Task: estimate the optPBE-vdW result for P_N (next to 4 Ge) in rhombohedral Ge5 Hf1 N8 (#166) (1 of 16 replaced) (remark: doubtful: it includes the strain energy of another functional's geometry).
Answer: energy of substitution 1.8 eV

Q: What does r2SCAN meta-GGA give for Cl_S in cubic Mg1 S4 Zn3 (#215) (1 of 16 replaced)?
A: The energy of substitution is 1.9 eV.